First-principles data

- TiLiCl4 (P2/m): r²SCAN+U+rVV10 density-of-states mass md* for holes 13 m0, NV (300 K) 1.2e+21 cm^-3, valence-band separation Ev1 − Ev2 within the VBM spin channel 1.38 eV
- FrLuHgS3 (Cmcm): r²SCAN+rVV10 n-type DOS effective mass 0.33 m0, 300 K effective density of conduction-band states NC 4.9e+18 cm^-3, energy separation between the two lowest conduction bands 0.82 eV, effective mass of a hole (m*h) 0.93 m0, density-of-states mass md* for holes 1.6 m0, NV (300 K) 5.3e+19 cm^-3
- Ni4TiZrHfAs4 (Pm): r2SCAN calculated electronic band gap Eg with SOC included 0.00 eV
- Ga3Mg5Ba (Cmcm): r2SCAN imaginary part of the interband dielectric function at 0.5 eV 81, imaginary part of the interband dielectric function at 0.75 eV 50, imaginary part of the interband dielectric function at 1 eV 38, imaginary part of the interband dielectric function at 1.25 eV 24, imaginary part of the interband dielectric function at 1.5 eV 24, imaginary part of the interband dielectric function at 2 eV 22